Calculated properties

A neutral Al vacancy (site 3 of 3) in Al3InSb2As2 [Pmm2] (32-atom cell, from the pure elements) was studied in DFT-PBEsol, where its E_f equals 2.58 eV.